RPBE//rev-vdW-DF2 predicts that the reaction MoCl4* → MoCl3* + Cl* on Mo(110) precovered with 8.0 Cl per nm² (1.12 nm² cell) (remark: the layer rearranges into a higher form than its reference, and a lower one may exist; an adsorbed state may be short-lived; the barrier may be far too high, as the path may not begin at the reactant's lowest pose; the reactant is unbound in this method, so this means little) has an Ea from the adsorbed reactant of 0.35 eV.

LDA + Kubo-Greenwood on PBEsol geometries gives a-Ti80Si20 (quenched from the melt, no thermal motion) (remark: the same calculation in r2SCAN missed its lab check on glasses; a learned potential made the glass) a ρ_res of 167 micro-ohm cm.

rev-vdW-DF2//r2SCAN+rVV10 predicts that the reaction SiHCl3(g) + H* → SiHCl2* + HCl(g) (exchange with a surface group; the two bonds swap partners) at a surface Si atom that is rebonded to a step on stepped Si(001)-2x1:H surface, SB steps, rebonded edge structure (in-plane supercell area 4.73 nm²) (remark: not checked against measurements) has an energy of adsorption before reaction, with negative values for bound states of -0.32 eV, a ΔE_rxn from the separated reactants to the separated products of 0.43 eV, a ΔE_rxn from the separated reactants to the adsorbed products, prior to desorption of 0.25 eV and a desorption energy E_des (gaseous product) of 0.18 eV.

LC-ωPBE-D3(BJ)/SMD//B3LYP-D4 gives the SiH(OSiH3)2–OSiH3 + OH⁻ reaction in water (Si–O cleavage, cluster model of HSQ) (associative pathway, 3 additional explicit waters, etchant concentration 1 mol/L) (remark: this method missed its lab check) a Gibbs free energy barrier at 25 °C (largest rise from the reactants or any preceding minimum) of 46.0 kJ/mol and a decadic logarithm of the Eyring–Polanyi rate per bond in s⁻¹ at 25 °C with etchant at 1 mol dm⁻³ of 4.7.

rev-vdW-DF2//r2SCAN+rVV10 gives the reaction HfCl4 → HfCl3* + Cl* at a full inhibitor layer of butanethiol (bound by BuSH + OH* → C4H9S* + H2O; 3.3 per nm²) on a-HfO2 with a surface OH coverage of 6.7 per nm² (in-plane cell area 1.19 nm²) (remark: not checked against measurements; an unconfirmed saddle; one patch of a glass that a learned potential made) an apparent barrier (transition state vs. separated reactants) of -0.59 eV, an Ea from the adsorbed state of 0.64 eV and an increase in TS energy caused by the inhibitor, relative to the uninhibited surface, each at its best site of 1.17 eV.

DFT (r2SCAN) predicts that complex of one oxygen vacancy and 2 hydrogen atoms near the a-SiO2/a-InGaZnO4 interface (depth in a-SiO2 = 0.3 Å, relative to interface 1) (remark: one site in one model; a nearby site is lower; a lower state of another sort isn't counted; not checked against measurements) has a binding energy of 2 H relative to free atoms (positive = bound), in charge state +2 before and after of 6.74 eV, a total binding energy with respect to 2 isolated H atoms (positive = stable), Fermi level at the middle of the a-InGaZnO4 band gap of 6.74 eV and a binding energy against dissociation into 2 free H atoms (positive = bound), at EF = EC of amorphous InGaZnO4 of 6.74 eV.

LC-ωPBE-D3(BJ)/SMD//B3LYP-D4 gives the aqueous cleavage of the Si-N bond of SiF3-NHSiH3 (a cluster model of silicon nitride) by water (helped by ethylenediamine) (3 further explicit waters, etchant at 1 mol/L, associative path) (remark: this method missed its lab check) a Gibbs free energy of the reactant complex relative to the separated reactants at 25 °C of 22.5 kJ/mol, a Gibbs free energy of the first intermediate (adduct) relative to the separated reactants at 25 °C of -6.9 kJ/mol, a G(TS2, 2 H transfers) − G(separated reactants) at 25 °C of -10.4 kJ/mol, a Gibbs free energy of the second intermediate (adduct) relative to the separated reactants at 25 °C of -61.0 kJ/mol, a G(TS3, H transfer) − G(isolated reactants) at 25 °C of -14.0 kJ/mol and a Gibbs free energy of the third intermediate (adduct) relative to the separated reactants at 25 °C of -25.5 kJ/mol.

DFT (PBEsol) predicts that monoclinic (P21/c) Hf0.5Zr0.5O2 with Mn on 3.12% of the cation sites and compensating vacancies on 1.56% of the O sites (stress-free, one quasi-random Zr16Hf15MnO63 cell) (remark: not checked against measurements) has an energy relative to the polar orthorhombic Pca2_1 phase of -53.8 meV per formula unit.

rev-vdW-DF2 on r2SCAN+rVV10 geometries predicts that one H2 molecule in hydrogenated a-Si containing 10 atomic percent hydrogen (represented by H12Si108) (bottleneck of one cell, d(center–nearest atom) = 2.23 Å in the unperturbed host, guest–host d_min = 2.25 Å for H···Si) (remark: not checked against measurements; a learned potential made the glass; for the intact gas, which may also react with the glass; the gas only turns or shifts at the saddle; the barrier is only a lower bound for its path) has an activation energy for permeation, from the gas phase to the top of the easiest path through the glass of 1.29 eV and an activation energy for diffusion, from the most stable site to the top of the easiest path through the glass of 1.14 eV.

ωB97X-D3(BJ) predicts that gaseous Ir(chd) (name: (1,3-cyclohexadiene)iridium) has an Ir partial atomic charge (Hirshfeld) of -0.01 e, a Hirshfeld charge on the 1,3-cyclohexadiene ligand of 0.01 e, a Hirshfeld atomic spin population of iridium of 0.86 and a Hirshfeld spin population on the 1,3-cyclohexadiene ligand of 0.14.

HSE06 (partly with r2SCAN force constants) + T-matrix and Boltzmann transport gives F on O's site in α-Ga2O3 (space group R-3c) (charge +1, no free-carrier scattering, 1e20 defects/cm³, averaged over directions) (remark: the same calculation in r2SCAN missed its lab check on dopants that give free carriers; the defect's scattering is probably a little low) a κL reduction at 300 K of 3.0 % and a 300 K thermal resistivity rise due to defects of 2.1 m K/kW.

ωB97M-V//ωB97X-D3(BJ) predicts that gaseous Cr(acac)⁻ (anion of: (acetylacetonato)chromium) has a multiplicity of the electronic ground state of 7.

DFT (r2SCAN) predicts that a free-standing 0.49 nm diameter [100] nanowire of TaP (space group I41md) (4 atoms per repeat, as Ta2P2) (remark: another spin state competes) has a broadened density of states at the Fermi level (EF in the band gap) of 0.0264 states/(eV atom).

r2SCAN on r2SCAN+rVV10 geometries predicts that a C atom (bonded to H and 2 C; one of 3 alike) of intact adsorbed benzene on bare Ru(0001) slab (surface concentration Γ = 0.99 nm⁻²) has a Bader charge on C in the ground state of -0.16 e, a Bader charge of C with the core hole (hole charge included) of -1.21 e and a change in adsorbate Bader electron population from the ground state to the core-hole state (overestimates electron transfer) of 0.85.

r2SCAN+rVV10 predicts that H2 adsorbed on a full inhibitor layer of trimethoxy(phenyl)silane (bound by SiPh(OMe)3 + H* → SiC8H11O2* + CH4O; 2.1 per nm²) on a-SiO2 with a surface OH coverage of 4.1 per nm² (in-plane cell area 1.45 nm²) (remark: one patch of a glass that a learned potential made; the slab has a lower form) has a μ_cell(after adsorption) − μ_cell(before adsorption), positive for the positive end outward of -0.01 e Å, a ΔE_ZPE of adsorption of 0.04 eV and a ΔS_ads (harmonic, 250 °C, 1 bar) of -57 J/(mol K).

ωB97M-V//ωB97X-D3(BJ) predicts that gaseous Ru(dmae)⁺ (cation of: (2-dimethylaminoethoxo)ruthenium) has a multiplicity of the electronic ground state of 3.

hybrid DFT (HSE06) gives a single Cl-for-O substitution in a low-density model of amorphous InGaZnO4 at 5.24 g/cm³ (EF = EC, μ = ½E(Cl2) and ½E(O2), site with original d(O–Ga) = 1.82 Å, d(O–Zn) = 1.90 Å, d(O–In) = 2.11 Å) (remark: a learned potential made the glass; not checked against measurements; one site in one model) a formation energy in charge state +1 of 1.76 eV.

transition-state theory on r2SCAN+rVV10 predicts that the reaction [C5HF6O2]* + Hf(NMe2)4 → NMe2* + [C5HF6O2]Hf(NMe2)3 (Hf(NMe2)4 = tetrakis(dimethylamido)hafnium) at a full inhibitor layer of hexafluoroacetylacetone (enol) (bound by Hhfac + NH2* → C5HO2F6* + NH3; 1.7 per nm²), less one molecule per cell, on amorphous Si3N4 with 4.3 NH2 and 4.3 NH per nm² (1.16 nm² cell, gas at 10 Pa) (remark: not checked against measurements; from a constrained structure, not a true saddle; its edge-sharing tetrahedra may be unusually reactive; one patch of a glass that a learned potential made; the slab has a lower form; with estimated vibrations) has a log10 of the attempt frequency for reaction from the adsorbed state in s⁻¹ at 250 °C of 10.7 and a log10 of the first-order rate constant for reaction of the adsorbed species, in s⁻¹, at 250 °C of -12.7.

HISS gives the N_O defect in a-In-Ga-Zn-O with a cation ratio of In:Ga:Zn = 2:1:3 (n-type limit (EF at the CBM), ½N2 and ½O2 reservoirs, O site with pre-defect bonds to In of 2.19, 2.22, 2.23 and 2.25 Å) (remark: a learned potential made the glass; not checked against measurements, and a related check on crystals missed; one site in one model) a formation energy in charge state +1 of 6.20 eV and a formation energy in charge state -1 of 3.88 eV.

PBEsol ΔSCF on r2SCAN+rVV10 geometries gives a Br atom (in Br2Si; bonded to Si, and to Ir of the surface) of reacted SiBr4 (split into Br2Si (on Ir) and 2 × Br (on Ir)) on bare Ir(111) slab (surface concentration Γ = 0.98 nm⁻²) (remark: not checked against measurements; other products may be lower) a Br 3d5/2 core-electron binding energy shift (ΔCEBE) relative to Br bound to Si in an isolated SiBr4 molecule once the adsorbate-free substrate's work function is added of -1.85 eV.

DFT (r2SCAN) gives an O atom (bonded to 3 In; 3.77 Å from the defect) at interstitial H (charge -1; as H on metal; nearest metals In at 1.8 Å, In at 2.3 Å, In at 2.5 Å, In at 2.5 Å and In at 3.2 Å) in amorphous In2O3 (remark: not checked against measurements; a learned potential made the glass; usually not the lowest form at this charge; without the cell's charged background, about 0.2 eV higher per unit of positive charge; with the core hole its sign may differ) an O 1s binding energy shift without final-state effects, relative to the O average in the defect-free film of -0.25 eV and a change in the atom's initial-state O 1s binding energy on introducing the defect of -0.06 eV.

r2SCAN+rVV10 predicts that barium-doped Hf0.5Zr0.5O2, monoclinic P21/c polymorph, 6.25% cation-site substitution, 3.12% of O sites vacant as compensation (in-plane cell vectors of the polar phase's (111) plane scaled by +2% biaxial strain, own orientation of lowest energy, one special quasi-random Hf15Zr15Ba2O62 cell) has a CN_eff(O) of 3.2 and a mean bond length at O sites of 2.128 Å.

B2GP-PLYP-D3(BJ)//ωB97X-D3(BJ) gives RhH(OAc)2 → RhH(OAc) + OAc (gas phase) (remark: not checked against measurements) an energy required to break the bond at T = 0 K of 4.15 eV.

rev-vdW-DF2//r2SCAN+rVV10 predicts that the reaction Mn(NH3)* + 2 Cl* → Mn vacancy + MnCl2(NH3)(g) at a top Mn atom (originally bonded to 5 Cl) on MnCl2(10-14) (1.58 nm² cell) (remark: not checked against measurements) has an E_des of the etch product of 2.31 eV.